DFT results

| Compound | Symmetry | Method | ρ [g/cc] | Decomposition energy (negative if stable) [meV/atom] | Cohesion energy [eV atom⁻¹] |
|---|---|---|---|---|---|
| Ba2NiSbO6 | R-3m | DFT (r2SCAN) | 6.52 | 0 | 5.01 |